1. SnZnSSe (P3m1): LDA (remark: doubtful: it includes the strain energy of another functional's geometry) formation energy -0.5 eV per atom
2. Pt5Se9Te (P3m1), Te_{i}^0, 45 atoms per supercell, pure elements as reference: HSE06+D3(BJ) (remark: doubtful: it includes the strain energy of another functional's geometry) formation energy 1.0 eV
3. Al3PAs2(10-10) surface (P6_3mc), slab thickness = 10.3 Å: r²SCAN surface energy 0.8 J/m²
4. HfFeRhAl, (110) thin film, ~9 Å thick: GGA-PBEsol lattice constant a 4.309 Å, lattice constant b 6.093 Å, mean distance to the nearest neighbour 2.578 Å, height between the outermost atoms 6.578 Å
5. Y9Al3S2O (P-3m1): vdW-DF2 formation energy -1.0 eV per atom
6. Na2Tl6TeBr7 (Imm2), near configuration: GGA-PBEsol calculated widest gap near the Fermi level 0.510 eV, calculated gap between filled and empty levels 0.510 eV
7. Ba4LaRu3O12 (R-3m), Mo_{Ru} (site 1 of 2), 1 out of 6: r²SCAN (remark: not the ground state) substitution energy -3.2 eV
8. Mg4PtSi2 (R-3m), (11-20) surface, 8.8 Å film: GGA-PBEsol density of states within about 0.2 eV of the Fermi level 0.448 states/eV per atom
9. bridgmanite (MgSiO3), In_{Mg}, 1 out of 8: HSE calculated widest gap near the Fermi level 5.097 eV, calculated gap between filled and empty levels 1.071 eV, net spin moment of the cell 1 μB, largest spin moment on one atom 0.284 μB [experiment: undoped MgSiO3 (enstatite, Pbca): band gap = 8.8 eV (300 K, normal-incidence specular reflectance)]
10. Ge5S2Se2Te(11-20) surface (R3m), slab thickness = 3.9 Å: HSE ionization potential 5.3 eV
11. Cd4ZnSe3S2 (C2): PBEsol+D3(BJ) (remark: doubtful: it includes the strain energy of another functional's geometry) formation energy -0.6 eV per atom
12. CsC2N5 (C2/c), B_{C} (2-fold site), 1 out of 8: HISS calculated gap between filled and empty levels 3.263 eV, net spin moment of the cell 1 μB, largest spin moment on one atom 0.386 μB
13. Mn2Au3Al(110) surface (P4mm), slab thickness = 7.1 Å: HSE calculated band gap 0.0 eV
14. Ir5In2Sn5 (I4mm), In_{Ir}^0 (9-fold site), periodic cell with 36 atoms: HSE density of states within about 0.4 eV of the Fermi level 0.289 states/eV per atom
15. Mg4Cd4Se5Te3 (Pm), In_{Mg} (site 2 of 4), 1 out of 8: r²SCAN substitution energy 2.4 eV
16. AuPO4 (C2/c): PBEsol+D3(BJ) mean electron effective mass 7.82 electron masses
17. Cs3GaF6(11-20) surface (R-3), slab thickness = 13.4 Å: HISS+SOC ionization potential 9.1 eV
18. ScAgTe2O8(010) surface (Cmmm), slab thickness = 3.6 Å: GGA-PBEsol work function 5.6 eV
19. Pd3In2S2 (R-3m), O_{i}^0, periodic cell with 28 atoms: r²SCAN largest shift of a host atom 0.407 Å
20. 2H-SnS2, Cd_{Sn}, 1 out of 9: r²SCAN (remark: doubtful: it includes the strain energy of another functional's geometry) substitution energy 2.2 eV
21. L12 Pt3In(111) surface, slab thickness = 11.5 Å: r²SCAN work function 4.9 eV
22. Hf4GePN2(11-20) surface (P-6m2), slab thickness = 6.6 Å: r2SCAN+SOC density of states within about 0.2 eV of the Fermi level 0.515 states/eV per atom
23. MgAgCl3(11-20) surface (R-3), slab thickness = 9.7 Å: HISS calculated smallest direct gap 5.067 eV
24. Ca2Mg4Zn(0001) surface (R-3m), slab thickness = 7.4 Å: LDA (remark: doubtful) density of states within about 0.2 eV of the Fermi level 0.554 states/eV per atom